DFT results

crystal, case, theory, remark, d_Si-H [angstrom], min. Si-N bond distance [angstrom], longest Si–N bond length [angstrom]
clean β-Si3N4(0001) surface, "surface Si atom (bonded to H and 3 N; 0.2 Å below the adsorbate-free surface's top heavy atom) beside reacted H2 (split into H (on N) and H (on Si)), coverage 0.67 per nm²", r2SCAN+rVV10, "the surface is metastable, as it has a lower form; other products may be lower", 1.47, 1.63, 1.88